Computed values

Within HSE06+D3, tetragonal Ag₂BeSiTe₄ (I-42m) is found to have a net magnetization of 0.0 μB per atom. Within HSE06, rhombohedral La₇Y₂₄VO₄₈ (R-3) is found to have a volumetric mass density of 5.30 g/cm^3 and a formation energy with respect to competing phases of 39 meV per atom. The (0001) surface of Ta2Ni3Si (P63/mmc) was studied in r²SCAN (remark: on the Ta side of (0001), next to Ta), where its r2SCAN activation energy for dissociation of adsorbed H₂O equals 0.49 eV, its transition-state energy E_TS for dissociative adsorption of H₂O (r²SCAN) equals -0.612 eV and its DFT-r2SCAN energy of side-by-side H₂O dissociation products equals -2.16 eV. Within r2SCAN+rVV10, monoclinic Ga₄SnS₇ (Pc) is found to have a volumetric mass density of 3.76 g/cm^3, a formation energy with respect to competing phases of -8 meV per atom and a cohesive energy of 3.85 eV atom⁻¹. Experiment gives Ga4SnS7 (Pc) a density of 3.757 g/cm³ (monoclinic, calculated from X-ray cell).